Simulation summary

Q: What does rev-vdW-DF2 give for mercury at the gallium position in Mg$_3$Ga in Pmmn (1 out of 8)?
A: The electronic density of states near the Fermi level (within about 0.4 eV) is 0.382 states/eV per atom.

Q: What does DFT (LDA) give for ruthenium at the rhodium position (site 2 of 2) in HfNbRh$_6$ in P-6m2 (1 out of 18)?
A: The electronic density of states near the Fermi level (within about 0.4 eV) is 0.875 states/eV per atom.

Q: What does HISS give for Zr$_6$MnSn$_2$ in P-62m?
A: The electronic density of states near the Fermi level (within about 0.4 eV) is 0.718 states/eV per atom.

Task: estimate the DFT-PBEsol result for CaRu$_6$P$_4$ in P-6m2.
Answer: electronic density of states near the Fermi level (within about 0.4 eV) 0.580 states/eV per atom

Q: What does DFT-r2SCAN give for a neutral aluminum antisite on the gallium site in CaPd$_4$Ga$_2$Al in R-3m (32-atom host supercell)?
A: The electronic density of states near the Fermi level (within about 0.4 eV) is 0.312 states/eV per atom.

Q: What does DFT-r2SCAN give for a neutral antimony-site vacancy (site 1 of 3) in Sr$_2$CaPd$_3$Sb$_4$ in P-4m2 (30-atom host supercell)?
A: The electronic density of states near the Fermi level (within about 0.4 eV) is 0.427 states/eV per atom.

Task: estimate the GFN1-xTB (tight binding) result for indium at the tin position in SnGe$_{11}$ in R3 (1 out of 4).
Answer: electronic density of states near the Fermi level (within about 0.4 eV) 0.124 states/eV per atom

Task: estimate the r2SCAN+D3(BJ) result for Nb$_3$SeS in Cmcm.
Answer: electronic density of states near the Fermi level (within about 0.4 eV) 0.512 states/eV per atom

Task: estimate the GFN1-xTB (tight binding) result for arsenic at the sulfur position (site 2 of 3) in NbW$_3$S$_3$Se$_5$ in Pm (1 out of 6).
Answer: electronic density of states near the Fermi level (within about 0.4 eV) 0.596 states/eV per atom

Task: estimate the DFT-PBEsol result for bromine at the selenium position (next to 3 Mo and 1 Y) in Chevrel-phase YMo$_6$Se$_8$ (1 out of 16).
Answer: electronic density of states near the Fermi level (within about 0.4 eV) 0.271 states/eV per atom

Q: What does DFT-PBEsol give for Mn$_2$FePd$_3$Ni$_6$ in Amm2?
A: The electronic density of states near the Fermi level (within about 0.4 eV) is 0.901 states/eV per atom, the electron spin polarization in an energy window around E$_F$ is -11.00 % and the largest on-site spin moment is 3.521 Bohr magnetons.

Q: What does GAM give for a neutral In vacancy in ZrInSn in Cmcm (36-atom cell)?
A: The electronic density of states near the Fermi level (within about 0.4 eV) is 0.515 states/eV per atom.